DFT results

| formula | symmetry | case | method | remark | result |
|---|---|---|---|---|---|
| Mg2GeO4 | Fd-3m, cubic | Al substitutional on Ge | r2SCAN, against HSE06's band edges | - | acceptor transition level relative to the valence band maximum 1.80 eV; deepest defect level measured from the nearest band edge 1.80 eV |
| Ca4GeN4 | P21/c, monoclinic | O interstitial | r2SCAN, against HSE06's band edges | - | acceptor transition level relative to the valence band maximum 1.24 eV; deepest defect level measured from the nearest band edge 1.21 eV |
| zinc-blende GaAs | F-43m | Ge on As's site | r2SCAN, against HSE06's band edges | - | acceptor transition level relative to the valence band maximum 0.12 eV; deepest defect level measured from the nearest band edge 0.12 eV |
| ZrBi2O5 | Pnma, orthorhombic | native O interstitial | r2SCAN, against HSE06's band edges | - | acceptor transition level relative to the valence band maximum 0.82 eV; deepest defect level measured from the nearest band edge 0.82 eV |
| ordered Sn0.125Ge0.875Te | R3m, rhombohedral | K substitutional on Ge | a hydrogen-like model (on r2SCAN+rVV10's band mass) | a hydrogen-like estimate | acceptor transition level relative to the valence band maximum 0.00 eV; deepest defect level measured from the nearest band edge 0.00 eV |
| ZnMgSi2As4 | I-4, tetragonal | Ag substitutional on Zn | r2SCAN, against HSE06's band edges | - | acceptor transition level relative to the valence band maximum 0.50 eV; deepest defect level measured from the nearest band edge 0.50 eV; peak emission energy Eem of the defect 1.20 eV; classical barrier for nonradiative carrier capture 3.23 eV |
| ordered GeSe0.75S0.25 | Pmn21, orthorhombic | Cu substitutional on Ge | a hydrogen-like model (on r2SCAN's band mass) | a hydrogen-like estimate | acceptor transition level relative to the valence band maximum 0.00 eV; deepest defect level measured from the nearest band edge 0.00 eV |
| ordered Ga0.75Al0.25N | Cm, monoclinic | Hg substitutional on Ga | r2SCAN, against HSE06's band edges | - | acceptor transition level relative to the valence band maximum 1.12 eV; deepest defect level measured from the nearest band edge 1.12 eV |
| Sn3Ti7O20 | Cmmm, orthorhombic | Mn substitutional on Ti | r2SCAN, against HSE06's band edges | - | acceptor transition level relative to the valence band maximum 2.11 eV; deepest defect level measured from the nearest band edge 1.19 eV |
| alpha-Si3N4 | P31c | Ga on Si's site | r2SCAN, against HSE06's band edges | - | acceptor transition level relative to the valence band maximum 1.14 eV; deepest defect level measured from the nearest band edge 1.14 eV; peak emission energy Eem of the defect 4.25 eV; classical barrier for nonradiative carrier capture 6.05 eV |
| ordered Cd0.2Zn0.8Te | P3m1, trigonal | Sb substitutional on Te | r2SCAN+rVV10, against HSE06's band edges | - | acceptor transition level relative to the valence band maximum 0.74 eV; deepest defect level measured from the nearest band edge 0.74 eV |
| CdAg2SiSe3S | Cm, monoclinic | Sc substitutional on Si | a hydrogen-like model (on r2SCAN+rVV10's band mass) | a hydrogen-like estimate | acceptor transition level relative to the valence band maximum 0.11 eV; deepest defect level measured from the nearest band edge 0.11 eV |
| GaGeO3 | P-31m, trigonal | antisite Ga on the Ge sublattice | r2SCAN, against HSE06's band edges | - | acceptor transition level relative to the valence band maximum 1.27 eV; deepest defect level measured from the nearest band edge 1.27 eV; peak emission energy Eem of the defect 1.60 eV; classical barrier for nonradiative carrier capture 0.61 eV |
| Ge | - | substitutional Hf impurity | r2SCAN, against HSE06's band edges | - | acceptor transition level relative to the valence band maximum 0.71 eV; deepest defect level measured from the nearest band edge 0.05 eV |
| beta-InSe | - | Ni substitutional on In | r2SCAN+rVV10, against HSE06's band edges | - | acceptor transition level relative to the valence band maximum 0.58 eV; deepest defect level measured from the nearest band edge 0.58 eV; peak emission energy Eem of the defect 0.24 eV; classical barrier for nonradiative carrier capture 0.04 eV |
| SiTeS | P21/c, monoclinic | Al substitutional on Si | r2SCAN+rVV10, against HSE06's band edges | - | acceptor transition level relative to the valence band maximum 0.84 eV; deepest defect level measured from the nearest band edge 0.84 eV |
| Hf(CN2)2 | Pbcn | Al on Hf's site | r2SCAN, against HSE06's band edges | - | acceptor transition level relative to the valence band maximum 0.94 eV; deepest defect level measured from the nearest band edge 0.94 eV; peak emission energy Eem of the defect 2.11 eV; classical barrier for nonradiative carrier capture 1.37 eV |
| CuZn2GaTe4 | I-42m | K on Zn's site | r2SCAN, against HSE06's band edges | - | acceptor transition level relative to the valence band maximum 0.12 eV; deepest defect level measured from the nearest band edge 0.12 eV |
| wurtzite InP | P63mc | Ge on P's site | r2SCAN, against HSE06's band edges | - | acceptor transition level relative to the valence band maximum 0.18 eV; deepest defect level measured from the nearest band edge 0.18 eV |
| Bi4Si3O12 | I-43d, cubic | Cl interstitial | r2SCAN, against HSE06's band edges | - | acceptor transition level relative to the valence band maximum 1.13 eV; deepest defect level measured from the nearest band edge 1.13 eV |
| Bi2Sr4O | I4mm, tetragonal | N substitutional on O | a hydrogen-like model (on r2SCAN+rVV10's band mass) | a hydrogen-like estimate | acceptor transition level relative to the valence band maximum 0.01 eV; deepest defect level measured from the nearest band edge 0.01 eV |
| K2NiF4-type ZrBa2O4 | - | La substitutional on Zr | r2SCAN, against HSE06's band edges | - | acceptor transition level relative to the valence band maximum 1.28 eV; deepest defect level measured from the nearest band edge 1.28 eV |
| ordered Ba0.25Sr0.75O | Pm-3m, cubic | Li substitutional on Sr | r2SCAN, against HSE06's band edges | - | acceptor transition level relative to the valence band maximum 0.54 eV; deepest defect level measured from the nearest band edge 0.54 eV |
| Be4CdTe5 | I-4m2, tetragonal | Cu substitutional on Cd | r2SCAN+rVV10, against HSE06's band edges | - | acceptor transition level relative to the valence band maximum 0.63 eV; deepest defect level measured from the nearest band edge 0.63 eV |
| wurtzite CdTe | - | P substitutional on Te | a hydrogen-like model (on r2SCAN+rVV10's band mass) | a hydrogen-like estimate | acceptor transition level relative to the valence band maximum 0.07 eV; deepest defect level measured from the nearest band edge 0.07 eV |
| AgCuHgSiSe4 | I-4 | Na on Hg's site | a hydrogen-like model (on r2SCAN's band mass) | a hydrogen-like estimate | acceptor transition level relative to the valence band maximum 0.04 eV; deepest defect level measured from the nearest band edge 0.04 eV |
| Sr5Sb2O2 | Ima2, orthorhombic | Ge substitutional on Sb | r2SCAN+rVV10, against HSE06's band edges | - | acceptor transition level relative to the valence band maximum 0.83 eV; deepest defect level measured from the nearest band edge 0.83 eV |
| 4H-SiC | - | Ga substitutional on Si | r2SCAN, against HSE06's band edges | - | acceptor transition level relative to the valence band maximum 0.37 eV; deepest defect level measured from the nearest band edge 0.37 eV |
| ZrSe2 | P-3m1, trigonal | O interstitial | r2SCAN+rVV10, against HSE06's band edges | - | acceptor transition level relative to the valence band maximum 0.79 eV; deepest defect level measured from the nearest band edge 0.17 eV |
| ZnCdSi2P4 | I-4, tetragonal | Li substitutional on Cd | a hydrogen-like model (on r2SCAN's band mass) | a hydrogen-like estimate | acceptor transition level relative to the valence band maximum 0.04 eV; deepest defect level measured from the nearest band edge 0.04 eV |
| Al2BiP | I-42d | Ni on Al's site | r2SCAN+rVV10, against HSE06's band edges | - | acceptor transition level relative to the valence band maximum 0.47 eV; deepest defect level measured from the nearest band edge 0.47 eV |
| Ga2SiS | I-42d, tetragonal | Mn substitutional on Ga | r2SCAN, against HSE06's band edges | - | acceptor transition level relative to the valence band maximum 1.07 eV; deepest defect level measured from the nearest band edge 1.04 eV |